| Compound | Symmetry | Method | Lowest optical-branch frequency at the BZ center (negative for an imaginary mode) [cm⁻¹] |
|---|---|---|---|
| MoB4 (molybdenum tetraboride) | Immm | MACE-MPA-0 (machine-learned potential) | 281.7 |